Simulation summary

With HSE06, we obtain for $\mathrm{Vac_{F}}$[0] in SrCrF$_4$ in I4/mcm, tetragonal (24-atom simulation cell) a calculated widest gap near the Fermi level of 1.790 eV, a calculated gap between filled and empty levels of 1.790 eV, a net spin moment of the cell of 17 μB and a largest spin moment on one atom of 3.522 μB.

Calculations on Li$_3$LaAs$_2$ (10-10) in P-3m1, trigonal (11.2-Å-thick slab) with r2SCAN+D3(BJ) yield an electron affinity of 3.43 eV.

Calculations on Y$_3$Ni$_2$Au$_2$ in P-1, triclinic with r2SCAN yield a volume of 21.0 Å³ per atom.

Calculations on $\mathrm{As_{P}}$ in LaFe$_2$PN in Cmcm, orthorhombic (1-in-6 replacement) with PBEsol+DMFT yield a largest lasting moment of a d shell in the paramagnet of 0.661 μB and a largest instantaneous moment of a d shell of 1.938 μB.

Calculations on ScAuSnS$_2$Se (010) in Cmcm, orthorhombic (14.0-Å-thick slab) with r2SCAN+SOC yield an electron affinity of 3.88 eV.

Calculations on $\mathrm{Vac_{Na}}$[0] (site 2 of 2) in Na$_2$LiTlCl$_6$ in R3, rhombohedral (40-atom simulation cell) with HSE06 yield a net spin moment of the cell of 1 μB.

Calculations on $\mathrm{Va_{N}}$[0] (next to 3 Hf, 1 N and 3 V) in HfNb$_2$VN$_4$ in P3m1, trigonal (vs. pure elements, 32 atoms/cell) with PET-OMat-S (machine-learned potential) yield a formation energy of 2.17 eV.

With HSE06, we obtain for MnFe$_2$Pt$_2$Ni$_5$ in P4mm, tetragonal a density of states within about 0.4 eV of the Fermi level of 0.375 states/eV per atom, a spin polarisation near the Fermi level of -41.06 % and a largest spin moment on one atom of 3.894 μB.